DFT results

Q: What does r2SCAN give for a (210) slab of NaAuSn (space group Pnma, #62)?
A: The surface energy is 0.54 J/m2.

Task: estimate the r2SCAN result for Ti<sub>3</sub>As<sub>4</sub>Se<sub>2</sub>S<sub>4</sub> (space group P-3m1, #164).
Answer: energy of formation -0.99 eV/atom